DFT results

rev-vdW-DF2 gives the reaction N2O* → NO* + N* on Rh(111) precovered with 1.3 hfac per nm² (1.57 nm² cell, hfac: hexafluoroacetylacetonate) a N–N distance at the transition state (breaking bond) of 1.60 Å, an imaginary frequency of the transition state (magnitude, rigid slab) of 333 cm^-1, a q_Bader(ads) at the TS of -0.89 e and a change in forward activation energy on including zero-point energy of -0.04 eV.